Simulation summary

compound, symmetry, theory, result
Sn3As2Te6, P-3, r²SCAN+rVV10, Bader volume averaged over Sn sites 25.7 Å3; Bader volume averaged over As sites 25.0 Å3; Bader volume averaged over Te sites 39.3 Å3
Pt2RhIn, P4/mmm, r2SCAN, modulus of elasticity in shear 78.4 GPa; Young's modulus E 210 GPa; Poisson's coefficient ν 0.34; D_calc 16 g/cm3; modulus of hydrostatic compression 218 GPa; universal anisotropy index A^U 0.66
Tl2RuF6, C2/m, r²SCAN shifted to the HSE06 gap, "principal refractive index at 589 nm (axis inclined 28° to c) 1.85; n(589 nm, E nearly ⊥ ac) 1.86; refractive index n at 27° from [100] (λ = 589 nm) 1.88"
Cs3WCl7, P4/mbm, HSE06, calculated smallest valence-to-conduction band separation at the same k-point 1.40 eV
RhIrPt2, R3m, r2SCAN, intensity reflection coefficient at 450 nm 75 %; intensity reflection coefficient at 550 nm 78 %; intensity reflection coefficient at 633 nm 78 %; intensity reflection coefficient at 650 nm 79 %
BaCrOsO6, P312, r2SCAN, calculated smallest valence-to-conduction band separation at the same k-point 0.39 eV; calculated SOC-corrected band gap 0.00 eV
V11Ir, Immm, r2SCAN, shortest V–V distance 2.52 Å; V–Ir nearest-neighbor distance 2.59 Å
CuCrSe2, R3m, r2SCAN, modulus of elasticity in shear 36.8 GPa; Young's modulus E 96.2 GPa; Poisson's coefficient ν 0.31; D_calc 5.95 g/cm3; modulus of hydrostatic compression 82.3 GPa; universal anisotropy index A^U 0.31
Co2NiAlC, P4/mmm, r2SCAN, magnetic moment 0.00 μB per atom
ZrV2B2, I4/mmm, r2SCAN, principal EFG component Vzz at the Zr site -4.97 ×10²¹ V/m²; ηQ(Zr) 0.00; unsigned quadrupole coupling constant (QCC) of Zr 21.2 MHz; highest NQR transition frequency for Zr 6.35 MHz; principal EFG component Vzz at the V site -2.18 ×10²¹ V/m²; ηQ(V) 0.00
Tl2HfSi3O9, P6_3/m, r2SCAN, average volume per atom 14.5 Å³ per atom
AgTeO3, P2_1/c, r2SCAN, Ag 4d orbital occupancy per atom 9.9; occupied Ag 4d band center relative to the valence band maximum -1.51 eV; Te 5s orbital occupancy per atom 1.1; occupied Te 5s band center relative to the valence band maximum -9.38 eV; Te 5p orbital occupancy per atom 1.6; occupied Te 5p band center relative to the valence band maximum -5.50 eV
Hg3SnH4, P-1, r2SCAN, shortest H–H distance 0.75 Å; Hg–H nearest-neighbor distance 2.92 Å; Hg–Sn nearest-neighbor distance 2.98 Å
Ba2Mg4GaGe3, P-4m2, r2SCAN, maximum ρλ over the transport axes 100 ×10⁻¹⁶ Ω m²
RbCeTe4, P4/nbm, r²SCAN+rVV10, formation energy per atom -1.13 eV/atom
Y2Pt5Ga4, Fmmm, r2SCAN, DOS at EF with SOC 0.41 per eV per atom
Sc2AlGe, P21/m, r2SCAN, ε2 at 0.5 eV excluding the intraband (Drude) term 40; ε2 at 0.75 eV excluding the intraband (Drude) term 31; ε2 at 1 eV excluding the intraband (Drude) term 19; ε2 at 1.25 eV excluding the intraband (Drude) term 16; ε2 at 1.5 eV excluding the intraband (Drude) term 13; ε2 at 2 eV excluding the intraband (Drude) term 14
NiPO4, P2_1/c, r²SCAN+U, maximum sphere-projected spin moment 2.00 μ_B; total energy of the lowest non-AM ordering minus that of the lowest AM ordering -7.2 meV per magnetic atom
half-Heusler VCoSn, F-43m, r²SCAN shifted to the HSE06 gap, static refractive index n(0) 4.91; optical permittivity ε_opt 24.1; optical constant n at 589 nm 7.07; photon energy hν at the 1 per micron onset of direct absorption 1.81 eV; calculated optical absorption onset relative to Eg 0.49 eV; photon energy hν at the 10 per micron onset of direct absorption 1.81 eV
Y4HfIn5, P4/mmm, r2SCAN, DOS at EF 0.44 per eV per atom
C24H40N2O12, P-1, r²SCAN+rVV10, Bader volume averaged over C sites 9.1 Å3; Bader volume averaged over H sites 4.8 Å3; Bader volume averaged over O sites 17.2 Å3; Bader volume averaged over N sites 10.5 Å3
Y3P2Se, Immm, r2SCAN, ε2 at 0.5 eV excluding the intraband (Drude) term 1.7; ε2 at 0.75 eV excluding the intraband (Drude) term 1.2; ε2 at 1 eV excluding the intraband (Drude) term 0.69; ε2 at 1.25 eV excluding the intraband (Drude) term 0.41; ε2 at 1.5 eV excluding the intraband (Drude) term 0.30; ε2 at 2 eV excluding the intraband (Drude) term 2.4
NiRu2Ga3, P4/mmm, r2SCAN, wavelength of the reflectance dip 660 nm; minimum reflectance of the dip 42 %
La2Cu2Ga, Immm, r2SCAN, average volume per atom 22.0 Å³ per atom